{"formula": "CsRbGe2Br6", "sg": "Pm, no. 6", "xc": "r2SCAN", "volume [Å³/atom]": 37.5}
{"formula": "lithium hexafluoromanganate(IV)", "sg": "P-3m1, no. 164", "case": "-1% biaxial strain in the (0001) plane", "xc": "PBEsol", "ε⊥ (normal to the (0001) plane) [%]": 0.649}